{"formula": "TiW", "sg": "Cmmm, #65", "xc": "DFT (LDA)", "DOS within ~0.2 eV of E_F [states/eV per atom]": 1.364, "⟨v_F⟩ [10⁵ m/s]": 4.161}
{"formula": "Mg2Cu5", "sg": "I4/mmm, #139", "case": "under biaxial strain of +3% in the (001) plane", "xc": "DFT-PBE", "DOS within ~0.2 eV of E_F [states/eV per atom]": 0.338, "average of the two in-plane principal stresses (tension taken as positive) [GPa]": 2.486}
{"formula": "Sn2Si3C4Ge", "sg": "R3m, #160", "case": "under biaxial strain of -0.5% in the (0001) plane", "xc": "DFT (LDA)", "DOS within ~0.2 eV of E_F [states/eV per atom]": 0.101, "strain energy per atom [meV per atom]": 0.783, "average of the two in-plane principal stresses (tension taken as positive) [GPa]": -1.764}
{"formula": "Hf3Pt", "sg": "P6_3/mmc, #194", "xc": "DFT-PBEsol", "DOS within ~0.2 eV of E_F [states/eV per atom]": 1.047}
{"formula": "ZrTi2N3", "sg": "I4/mmm, #139", "case": "under biaxial strain of -1% in the (001) plane", "xc": "DFT-r2SCAN", "DOS within ~0.2 eV of E_F [states/eV per atom]": 0.369, "strain energy per atom [meV per atom]": 4.347, "average of the two in-plane principal stresses (tension taken as positive) [GPa]": -6.890}
{"formula": "Fe2GaSb", "sg": "Pmn2_1, #31", "xc": "vdW-DF-cx", "DOS within ~0.2 eV of E_F [states/eV per atom]": 0.633, "spin polarization near the Fermi level [%]": -24.50, "largest atomic spin magnetic moment [Bohr magnetons]": 2.050}
{"formula": "NbReS2Se2", "sg": "R3m, #160", "case": "pressurized to 2 GPa", "xc": "PBE+D3(BJ)", "DOS within ~0.2 eV of E_F [states/eV per atom]": 0.526}
{"formula": "PdAuAg6", "sg": "P4/mmm, #123", "case": "-1% uniaxial deformation along [001]", "xc": "MS2", "DOS within ~0.2 eV of E_F [states/eV per atom]": 0.234}
{"formula": "TiPtSe2Te2", "case": "nanosheet", "xc": "DFT-PBEsol", "DOS within ~0.2 eV of E_F [states/eV per atom]": 0.358}
{"formula": "WGe2", "sg": "P6_222, #180", "xc": "DFT-r2SCAN", "DOS within ~0.2 eV of E_F [states/eV per atom]": 0.244, "polycrystalline shear modulus in the Voigt-Reuss-Hill approximation [GPa]": 109.0, "E_Hill [GPa]": 274.2, "second-order elastic constant C11 [GPa]": 317.5, "second-order elastic constant C12 [GPa]": 83.28, "second-order elastic constant C13 [GPa]": 134.6}
{"formula": "LaPd5", "sg": "P6/mmm, #191", "xc": "RPBE", "DOS within ~0.2 eV of E_F [states/eV per atom]": 0.877}
{"formula": "Fe4CoNi3", "sg": "P4mm, #99", "xc": "revPBE", "DOS within ~0.2 eV of E_F [states/eV per atom]": 0.955, "spin polarization near the Fermi level [%]": -53.75, "largest atomic spin magnetic moment [Bohr magnetons]": 2.549}